crystal, symmetry, method, result
K₃PaPu₃Se₈, #166, r2SCAN+rVV10, hole mass (in the ab plane) 42 m_e
K₂NaTlCl₆, #14, r2SCAN+rVV10, hole mass (at 7° from c) 4.5 m_e; hole mass (along b) 11 m_e; hole mass (at 7° from the normal to the bc plane) 12 m_e
AgInGa2Cl8, P-3, r2SCAN+rVV10, hole mass (in the ab plane) 7.1 m_e; hole mass (along c) 7.0 m_e
NaMnP₂O₇, #4, r2SCAN+U, hole mass (at 21° from [101]) 2.4 m_e; hole mass (along b) 2.7 m_e; hole mass (at 4° from [10−1]) 25 m_e